MnZnTe2, (10-10)-cut slab, ~11 Å thick, outermost Te replaced by S | DFT (PBE) | mean nearest-neighbour (NN) spacing 2.561 Å | geometric thickness (center to center of the outermost atoms) 9.013 Å | distance from a substituted site to the nearest host atom in the film 2.271 Å
orthorhombic palladium disulfide, isolated sheet, N = 2 layers | r2SCAN+rVV10 | mean nearest-neighbour (NN) spacing 2.164 Å | geometric thickness (center to center of the outermost atoms) 5.051 Å | average layer spacing d_avg 3.760 Å
NbMn (Cmmm, #65), (010) slab, slab thickness = 13.4 Å | DFT (PBEsol) | mean nearest-neighbour (NN) spacing 2.543 Å | separation of the film's two opposite outermost atomic planes 11.35 Å | shortest interatomic distance 2.499 Å
CrTaTe4 (Pmn21), sheet, 2 layers | rev-vdW-DF2 | mean nearest-neighbour (NN) spacing 2.711 Å | geometric thickness (center to center of the outermost atoms) 10.43 Å | average layer spacing d_avg 6.742 Å
Ta2NbSi6 (C222), (001) surface, 6.6 Å film | r2SCAN meta-GGA | mean nearest-neighbour (NN) spacing 2.600 Å | separation of the film's two opposite outermost atomic planes 4.547 Å | shortest interatomic distance 2.548 Å
diiron arsenide (P4/nmm, #129), (100) slab, slab thickness = 5.4 Å | DFT (PBEsol) | mean nearest-neighbour (NN) spacing 2.405 Å | separation of the film's two opposite outermost atomic planes 3.852 Å | shortest interatomic distance 2.383 Å
TaMoCN (P-6m2, #187), (11-20) slab, slab thickness = 7.2 Å | DFT (PBEsol) | mean nearest-neighbour (NN) spacing 2.055 Å | separation of the film's two opposite outermost atomic planes 6.025 Å | shortest interatomic distance 1.993 Å
Pb2Sn2SO3, isolated sheet | DFT (PBE) | mean nearest-neighbour (NN) spacing 2.223 Å | geometric thickness (center to center of the outermost atoms) 2.724 Å | a-axis length 5.772 Å | length of lattice vector b 6.346 Å | mean O–neighbor distance (4 nearest neighbors) 2.370 Å | mean S–neighbor distance (4 nearest neighbors) 2.720 Å
MnP-type NiSi (Pnma), (100) surface, 5.1 Å film | DFT (PBEsol) | mean nearest-neighbour (NN) spacing 2.263 Å | separation of the film's two opposite outermost atomic planes 4.180 Å | shortest interatomic distance 2.250 Å
Bi3SbS3Te3 (Cm), (010) surface, 4.2 Å film | DFT (PBEsol) | mean nearest-neighbour (NN) spacing 2.602 Å | shortest interatomic distance 2.424 Å
FeIrAl2 (Fm-3m), (110) surface, 6.2 Å film | DFT (PBEsol) | mean nearest-neighbour (NN) spacing 2.513 Å | separation of the film's two opposite outermost atomic planes 4.365 Å | shortest interatomic distance 2.476 Å
lithium nickel dioxide (I4_1/amd, #141), (001) slab, slab thickness = 4.2 Å | DFT (PBE) | mean nearest-neighbour (NN) spacing 1.953 Å | separation of the film's two opposite outermost atomic planes 2.582 Å | shortest interatomic distance 1.896 Å
rhombohedral perovskite lanthanum gallium oxide, (11-20) slab, slab thickness = 8.4 Å | DFT (PBE) | mean nearest-neighbour (NN) spacing 2.037 Å | separation of the film's two opposite outermost atomic planes 7.543 Å | shortest interatomic distance 1.900 Å
L10 NiCu (P4/mmm, #123), (110) slab, slab thickness = 3.5 Å | DFT (PBEsol) | mean nearest-neighbour (NN) spacing 2.393 Å | separation of the film's two opposite outermost atomic planes 1.764 Å | shortest interatomic distance 2.349 Å
HoScSb2 (R-3m), (11-20) surface, 4.2 Å film | DFT (PBEsol) | mean nearest-neighbour (NN) spacing 2.881 Å | separation of the film's two opposite outermost atomic planes 2.653 Å | shortest interatomic distance 2.838 Å
ZrN (P63/mmc), (10-10) surface, 5.5 Å film | DFT (PBEsol) | mean nearest-neighbour (NN) spacing 2.190 Å | separation of the film's two opposite outermost atomic planes 3.940 Å | shortest interatomic distance 2.168 Å
NiAl5 (P2/m), (001) surface, 19.7 Å film | r2SCAN meta-GGA | mean nearest-neighbour (NN) spacing 2.591 Å | separation of the film's two opposite outermost atomic planes 17.93 Å | shortest interatomic distance 2.517 Å
SbVTe4, isolated sheet | DFT (PBEsol) | mean nearest-neighbour (NN) spacing 2.725 Å | geometric thickness (center to center of the outermost atoms) 3.416 Å | a-axis length 3.666 Å | length of lattice vector b 7.243 Å | mean Te–neighbor distance (3 nearest neighbors) 2.824 Å
α-quartz SiO2 (P3221), (0001) surface, 7.3 Å film | r2SCAN meta-GGA | mean nearest-neighbour (NN) spacing 1.577 Å | separation of the film's two opposite outermost atomic planes 6.480 Å | shortest interatomic distance 1.513 Å
metallic silver (R-3m, #166), (0001) slab, slab thickness = 14.2 Å | DFT (PBEsol) | mean nearest-neighbour (NN) spacing 2.850 Å | separation of the film's two opposite outermost atomic planes 11.75 Å | shortest interatomic distance 2.850 Å
SnSSe (C2/m, #12), isolated sheet, 1-layer slab | PBE+D3(BJ) | mean nearest-neighbour (NN) spacing 2.629 Å | geometric thickness (center to center of the outermost atoms) 3.248 Å | a-axis length 3.748 Å | length of lattice vector b 6.474 Å
Mn2AlSb (P21), (001) surface, 4.9 Å film | DFT (PBE) | mean nearest-neighbour (NN) spacing 2.581 Å | separation of the film's two opposite outermost atomic planes 4.420 Å | shortest interatomic distance 2.553 Å
Ga8Te3SeS4, isolated sheet | r2SCAN meta-GGA | mean nearest-neighbour (NN) spacing 2.414 Å | geometric thickness (center to center of the outermost atoms) 5.209 Å | a-axis length 7.644 Å | length of lattice vector b 13.13 Å | mean Se–neighbor distance (3 nearest neighbors) 2.478 Å | mean Te–neighbor distance (3 nearest neighbors) 2.634 Å
RhCo2 (P-3m1, #164), (10-10) slab, slab thickness = 6.7 Å | DFT (PBEsol) | mean nearest-neighbour (NN) spacing 2.437 Å | separation of the film's two opposite outermost atomic planes 5.136 Å | shortest interatomic distance 2.379 Å